[DFT-r2SCAN] Er3PdCu in R3 (remark: 4f levels left out): calculated band-gap energy = 0.00 eV
[DFT-HSE06] Cd4SeS3 in Pmn21: calculated band-gap energy = 2.04 eV
[DFT-r2SCAN] Ge₅TeS₉ in P4̄, tetragonal: bulk modulus K = 23 GPa
[DFT-r2SCAN] CaPd₃S₄ in Pm3̄n, cubic: magnetic moment = 0.00 μ_B/atom
[DFT-r2SCAN] FeGaAlSe₄ in P3m1, trigonal: density = 4.64 g/cm3, decomposition energy ΔEd (compound minus competing phases) = 41 meV per atom, crystal binding energy relative to isolated atoms = 3.72 eV atom⁻¹
[DFT-r2SCAN] Ni₄C in Pmma, orthorhombic (remark: the magnetic order is undecided): site magnetic moment (max.) = 0.75 μ_B, magnetic polarization J = 0.23 T, Fermi-level spin polarization magnitude = 40 %, lowest energy among non-FM spin configurations, referenced to FM = -2 meV per magnetic atom
[r2SCAN+rVV10] NaSnP in R-3m, (01-12) surface: γ_surf = 0.72 J/m2
[DFT-r2SCAN] Mg17Zn5Ga2Se24 in Pm: modulus of rigidity = 19 GPa, Young's modulus = 50 GPa